DFT results

PBE0@PBE run on Rb2GeSe3 (space group C2/m), -1.5% isotropic strain within the (001) plane finished: calculated VBM–CBM gap = 3.06 eV